Simulation summary

Ga$_{2}$AlPAs$_{2}$ [P3m1], -0.75% biaxial strain in the (11-20) plane
functional: SCAN
V/N: 21.7 Å^3/atom

ScAlN2 [P4/mmm]
functional: PBE0
computed minimum direct band gap: 2.594 eV